Crystal	Space group	Case	Functional	Share of the heat-carrying phonons' scattering that is by four-phonon collisions at 300 K by the Boltzmann equation in r2SCAN [%]	Free path beyond which half of the heat is carried at 300 K by the Boltzmann equation in r2SCAN [nm]
ZnCN2	Fdd2, orthorhombic	temperature: 300	r2SCAN+rVV10	18	58.1